Simulation summary

Formula; System; Method; Remark; on-site IFC of Ru (isotropic) [eV/Å²]
cubic diamond (C); substitutional ruthenium atom (Ru_C), neutral charge state; DFT-PBEsol; from a small supercell, whose images affect the defect strongly; 46.6